First-principles data

At the r²SCAN on r²SCAN+rVV10 geometries level, a C atom (bonded to 2 H and C, and to Al of the surface) of intact adsorbed AlEt3 on clean AlN(10-10) slab (coverage 1.08 per nm²) (remark: partly dissociated, with a bond stretched by over 18%; at best metastable, as a reacted form is lower) shows a Bader charge of C (ground state) of -0.76 e, a Bader charge of C (with the core hole, counting its charge) of -1.37 e and an adsorbate's gain of Bader electrons with the core hole (which overstates the charge transfer) of 0.17. At the r²SCAN on r²SCAN+rVV10 geometries level, a C atom (in C4H12NSi; bonded to 3 H and N; 2.5 Å above the adsorbate-free surface's top heavy atom) of reacted SiMe2(NMe2)2 (split into C4H12NSi (on Ga and O) and C2H6N (on Ga)) on bare (010)-oriented β-Ga2O3 surface (coverage 0.73 per nm²) (remark: the surface is metastable, as it has a lower form; other products may be lower) shows a Bader charge of C (ground state) of 0.27 e, a Bader charge of C (with the core hole, counting its charge) of -0.80 e and an adsorbate's gain of Bader electrons with the core hole (which overstates the charge transfer) of 0.14. At the DFT (r2SCAN) level, C on Si's site next to P on Si's site in 4H-SiC [P63mc] (4H polytype, charge -1, on the Si site with 4 C at 1.88 to 1.89 Å, atom: C with 3 C at 1.60 to 1.61 Å, part of the defect) shows a Bader charge of C (ground state) of -0.29 e. At the r²SCAN on r²SCAN+rVV10 geometries level, a C atom (bonded to 3 F and C; C-F 1.34 to 1.35 Å, C-C 1.53 Å) of intact adsorbed hexafluoroacetylacetone (enol) on bare GaAs(110) (coverage 0.74 per nm²) shows a Bader charge of C (ground state) of 1.85 e, a Bader charge of C (with the core hole, counting its charge) of 0.87 e and an adsorbate's gain of Bader electrons with the core hole (which overstates the charge transfer) of 0.21.